Simulation summary

Formula	Symmetry	Case	Functional	Remark	Result
Mg7CuO8	P4/mmm, no. 123	-	MACE-MPA-0 (machine-learned potential)	-	elastic tensor component C44 119.0 GPa; Hill-averaged Poisson ratio 0.236; polycrystalline longitudinal elastic wave velocity v_l 8.636 km s⁻¹; polycrystalline transverse sound velocity 5.074 km s⁻¹; θ_D^el 786.3 K
C20H20AsF6O4S12	P-1	at 4 GPa	HSE06+D3(BJ)	-	electronic DOS in a window of about ±0.4 eV centered on the Fermi energy 0.052 states/eV per atom
BaCdAsF	P4/nmm	-	DFT-PBEsol	without LO-TO splitting	ω_max(Γ) 250 cm⁻¹
AgIn2BiSe2	I-4m2, no. 119	-	DFT-r2SCAN	-	Hill-averaged shear modulus G_H 13.99 GPa; Hill-averaged Young's modulus 37.98 GPa; elastic tensor component C11 71.61 GPa; elastic tensor component C12 26.40 GPa; elastic tensor component C13 37.85 GPa; elastic tensor component C33 52.13 GPa